Calculated properties

DFT (r2SCAN) predicts that the scandium tantalum carbide Sc2Ta2C3 (space group C2/m) has a volumetric mass density of 8.55 g/cm^3, an E_hull (compound itself excluded from the hull) of 42 meV/atom, an E_coh per atom of 7.42 eV atom⁻¹ and a DOS at the Fermi level of 0.39 per eV per atom.
DFT (r2SCAN) gives the bismuth titanium tungsten oxide Bi16Ti15WO56 (space group P-1) a volume per atom of 13 Å³ per atom.